Simulation summary

r2SCAN+rVV10 gives Li_Cd in cubic ordered Mg0.75Cd0.25Te (P-43m) (an ordered alloy) a distance from the Li atom to its nearest neighbour, Te (charge 0) of 2.68 Å and a displacement of the Li atom from the lattice site (charge 0) of 0.25 Å.